Simulation summary

## Cu$_{2}$GeSe$_{2}$Te (space group No. 44), (100) facet, film 6.1 angstroms in thickness
HSE06 results
calculated E$_{g}$: 0.0 eV